Simulation summary

PdCu3Ga8 [Pm-3m], species: N2 | r2SCAN | exothermicity of the N₂ uptake reaction 2.48 eV per molecule | gravimetric N₂ uptake in the first step 5.7 %